Simulation summary

Crystal; Case; Theory; Remark; Result
Pca2_1 HfO2 (011) slab in vacuum (8 cation layers); polar axis c, at +1.5% biaxial strain, with 1 × (OH⁻ added on the positive face and H⁺ added on the negative face) per 38 Å² cell; r2SCAN+rVV10; not checked against measurements; "mean Bader charge of the cations in cation layer 1 from the face the polarization points toward 2.61 e; mean Bader charge of the cations in cation layer 2 from the face the polarization points toward 2.65 e; mean Bader charge of the cations in cation layer 3 from the face the polarization points toward 2.66 e; mean Bader charge of the cations in cation layer 4 from the face the polarization points toward 2.66 e; mean Bader charge of the cations in cation layer 5 from the face the polarization points toward 2.67 e; mean Bader charge of the cations in cation layer 6 from the face the polarization points toward 2.66 e"
a free-standing (110) film of 6 cation layers cut from tetragonal (P42/nmc) Hf0.5Zr0.5O2; indexed on a 3.6 × 3.6 × 5.2 Å cell, Hf and Zr in alternate planes, bare; r2SCAN+rVV10; "not checked against measurements; it may have no barrier to the lower form; only metastable"; "⟨q_Bader⟩ of cations in cation layer 1 (surface layer = 1, average of both faces) 2.60 e; ⟨q_Bader⟩ of cations in cation layer 2 (surface layer = 1, average of both faces) 2.67 e; ⟨q_Bader⟩ of cations in cation layer 3 (surface layer = 1, average of both faces) 2.67 e"
Pca2_1 ZrO2 (101) slab in vacuum (8 cation layers); polar axis c, with 2 H2O taken up on each face and 1 × (H⁺ taken off on the positive face and H⁺ added on the negative face) per 37 Å² cell; r2SCAN+rVV10; not checked against measurements; "mean Bader charge of the cations in cation layer 1 from the face the polarization points toward 2.66 e; mean Bader charge of the cations in cation layer 2 from the face the polarization points toward 2.68 e; mean Bader charge of the cations in cation layer 3 from the face the polarization points toward 2.68 e; mean Bader charge of the cations in cation layer 4 from the face the polarization points toward 2.68 e; mean Bader charge of the cations in cation layer 5 from the face the polarization points toward 2.68 e; mean Bader charge of the cations in cation layer 6 from the face the polarization points toward 2.68 e"